| Formula | Space group | System | Functional | Remark | Magnetic moment [μB per atom] |
|---|---|---|---|---|---|
| Fe₇Sn₇F₃₄ | C2/m | lattice fixed to that of Fe₇Pb₇F₃₄ | HSE | - | 0.71 |
| MgMn₂Cl₆ | C2/m | - | r²SCAN | not the ground state | 1.11 |
| FePt₃Co₁₂ | P4/mmm | - | GGA-PBEsol | - | 1.49 |
| Lu₂NiO₄ | Fmmm | - | r²SCAN | - | 0.00 |
| SrCr₇O₁₂ | Im3̄ | - | HSEsol | - | 1.00 |
| NpAsS | P4/nmm | +1% (001) biaxial strain | HISS | doubtful: the k-mesh, or the interpolation on it, may be too coarse | 1.24 |
| ZrTiCo2 | Fm-3m | -1.6% biaxial strain in the (111) plane | DFT-LDA | - | 0.00 |
| Cr₂Pd₃Pt₃ | Fmmm | antiferromagnetic order between adjacent (010) planes | r²SCAN | - | 0.00 |